Within r²SCAN+rVV10, AlBiSr$_2$Se$_5$ in Cmc2$_1$, no. 36 is found to have an average Bader volume of Sr of 19.4 Å3, an average Bader volume of Bi of 23.6 Å3, an average Bader volume of Al of 6.4 Å3 and an average Bader volume of Se of 35.3 Å3.